the reaction Ir(Me-amd)* → Ir(CH3NC(CH3)NCH2)* + H* on Ir(111), Me-amd: N,N'-dimethylacetamidinate / harmonic transition-state theory on rev-vdW-DF2 (remark: this method missed its lab check on barriers) / log10(k1/s⁻¹), forward step, T = 200 °C: 4.0 / log10(k1/s⁻¹), forward step, T = 300 °C: 5.3 / log10(k1/s⁻¹), forward step, T = 400 °C: 6.2 / log10 kb (s⁻¹ per site, unit coverages) at 300 °C: 3.9
reaction Rh(Cp)* → Rh(cyclo[CCHCHCHCH])* + H* on Rh(111) / harmonic transition-state theory on r2SCAN+rVV10//rev-vdW-DF2 (remark: the same calculation in rev-vdW-DF2 missed its lab check on barriers; the slab's lower magnetic state isn't used) / log10(k1/s⁻¹), forward step, T = 200 °C: 2.3 / log10(k1/s⁻¹), forward step, T = 300 °C: 4.1 / log10(k1/s⁻¹), forward step, T = 400 °C: 5.4 / log10 kb (s⁻¹ per site, unit coverages) at 300 °C: 2.1
reaction Al(N(CH3)2)(CH3)2* → Al(CH3)2* + N(CH3)2* on Mo(110) / harmonic transition-state theory on optB88-vdW//rev-vdW-DF2 (remark: the same calculation in rev-vdW-DF2 missed its lab check on barriers) / log10(k1/s⁻¹), forward step, T = 200 °C: 7.9 / log10(k1/s⁻¹), forward step, T = 300 °C: 8.8 / log10(k1/s⁻¹), forward step, T = 400 °C: 9.3 / log10 kb (s⁻¹ per site, unit coverages) at 300 °C: 7.6 / log10 of the reactive sticking probability at 300 °C: 0.0
the reaction Al(C2H5)2F* → Al(C2H5)2* + F* on Al/Rh-terminated RhAl(110) / harmonic transition-state theory on optB88-vdW//rev-vdW-DF2 (remark: the same calculation in rev-vdW-DF2 missed its lab check on barriers) / log10(k1/s⁻¹), forward step, T = 200 °C: 5.6 / log10(k1/s⁻¹), forward step, T = 300 °C: 7.2 / log10(k1/s⁻¹), forward step, T = 400 °C: 8.4 / log10 kb (s⁻¹ per site, unit coverages) at 300 °C: 13.1 / log10 of the reactive sticking probability at 300 °C: 0.0
surface reaction CH3C(C)CHC(CH3)CH2O* + O* ⟶ CH3C(C)CHC(CH3)CHO* + OH* on the Ru(10-11) slab / harmonic transition-state theory on r2SCAN+rVV10//rev-vdW-DF2 (remark: the same calculation in rev-vdW-DF2 missed its lab check on barriers) / log10 of the site-normalized forward rate constant in s⁻¹ at unit coverages, 200 °C: -2.4 / log10 of the site-normalized forward rate constant in s⁻¹ at unit coverages, 300 °C: 0.4 / log10 of the site-normalized forward rate constant in s⁻¹ at unit coverages, 400 °C: 2.4 / log10 kb (s⁻¹ per site, unit coverages) at 300 °C: -3.0
SiF3N(CH3)2* dissociation to N(CH3)2* + SiF3* on NiSi2(111)-Si / harmonic transition-state theory on rev-vdW-DF2 (remark: this method missed its lab check on barriers) / log10(k1/s⁻¹), forward step, T = 200 °C: 3.4 / log10(k1/s⁻¹), forward step, T = 300 °C: 4.6 / log10(k1/s⁻¹), forward step, T = 400 °C: 5.5 / log10 kb (s⁻¹ per site, unit coverages) at 300 °C: 0.3 / log10 of the reactive sticking probability at 300 °C: -8.4
decomposition CH3OH* → CH2OH* + H* over MnP-structured RhSi (011), Si termination, axes b < a < c / harmonic transition-state theory on rev-vdW-DF2 (remark: this method missed its lab check on barriers) / log10(k1/s⁻¹), forward step, T = 200 °C: -1.4 / log10(k1/s⁻¹), forward step, T = 300 °C: 0.9 / log10(k1/s⁻¹), forward step, T = 400 °C: 2.6 / log10 kb (s⁻¹ per site, unit coverages) at 300 °C: 2.8 / log10 of the reactive sticking probability at 300 °C: -7.9
scission of surface-bound W(CH3)2 into surface-bound W(CH3) and CH3 on W(110) / harmonic transition-state theory on rev-vdW-DF2 (remark: this method missed its lab check on barriers) / log10(k1/s⁻¹), forward step, T = 200 °C: 5.6 / log10(k1/s⁻¹), forward step, T = 300 °C: 6.8 / log10(k1/s⁻¹), forward step, T = 400 °C: 7.7 / log10 kb (s⁻¹ per site, unit coverages) at 300 °C: 7.7
N2H4(ads) → NH2NH(ads) + H(ads) on ε-TaN(10-11) (N termination) / harmonic transition-state theory on RPBE//rev-vdW-DF2 / log10(k1/s⁻¹), forward step, T = 200 °C: 9.6 / log10(k1/s⁻¹), forward step, T = 300 °C: 10.3 / log10(k1/s⁻¹), forward step, T = 400 °C: 10.7 / log10 kb (s⁻¹ per site, unit coverages) at 300 °C: -1.9 / log10 of the reactive sticking probability at 300 °C: 0.0
elementary step SiHF* + * → SiF* + H* on TaSi2(10-12) with Si termination / harmonic transition-state theory on optB88-vdW//rev-vdW-DF2 (remark: the same calculation in rev-vdW-DF2 missed its lab check on barriers; the surface itself rearranges) / log10(k1/s⁻¹), forward step, T = 200 °C: 11.2 / log10(k1/s⁻¹), forward step, T = 300 °C: 11.5 / log10(k1/s⁻¹), forward step, T = 400 °C: 11.8
the reaction CHCHCCHO* → CHCHCCO* + H* on Cu(111) / harmonic transition-state theory on optB88-vdW//rev-vdW-DF2 (remark: the same calculation in rev-vdW-DF2 missed its lab check on barriers) / log10(k1/s⁻¹), forward step, T = 200 °C: 4.0 / log10(k1/s⁻¹), forward step, T = 300 °C: 5.7 / log10(k1/s⁻¹), forward step, T = 400 °C: 6.9 / log10 kb (s⁻¹ per site, unit coverages) at 300 °C: 7.3